1T'-TaTe2 (space group C2/m)
functional: PBE
density of states within about 0.2 eV of the Fermi level: 0.348 states/eV per atom

Cs4F2ICl (space group P4/mbm)
functional: LDA
mean electron mass: 0.53 m_e

HfSnS4 (space group P-3m1)
functional: PBE+D3(BJ)
shear modulus (Hill average): 25.51 GPa
Young's modulus (Hill average): 62.53 GPa
elastic constant C11: 137.2 GPa
elastic constant C12: 30.24 GPa
elastic constant C13: 10.24 GPa

TlI, 2D sheet
functional: PBEsol
ionization energy: 5.1 eV

HfMoSi4 (space group F222)
functional: PBE
remark: doubtful: it includes the strain energy of another functional's geometry
energy of formation: -0.4 eV/atom

HfZrTa2S8 (space group P422)
functional: PBEsol
remark: doubtful: the average over energy may be far from the value at the Fermi level itself, and can even change the other way
density of states within about 0.4 eV of the Fermi level: 0.568 states/eV per atom

GeScGaTe4 (space group R3m)
functional: LDA
density of states within about 0.2 eV of the Fermi level: 0.398 states/eV per atom

ZnSe (space group P63mc), keeping the ZnS lattice
functional: PET-MAD-S 1.6 (machine-learned potential)
bulk modulus: 119 GPa
lab value: unstrained ZnSe (F-43m): bulk modulus = 59.5 GPa